wurtzite aluminum nitride, calcium-hafnium pair (Ca_Al–Hf_Al), charge +1, spin 1/2, about C1 symmetry, nucleus: N with 4 Al at 1.85 to 1.90 Å, 2.78 Å from the atom with the most spin; HSE06; principal component of A(¹⁴N) with the smallest absolute value: 0.35 MHz; nitrogen-14 hyperfine interaction tensor eigenvalue with the middle absolute value: 0.37 MHz; largest-magnitude principal component of the nitrogen-14 hyperfine interaction: 9.59 MHz; core polarisation term of the ¹⁴N isotropic HFCC: -2.91 MHz